First-principles data

* YRhPO (P4/nmm): PBEsol cell volume per atom 15.1 Å³ per atom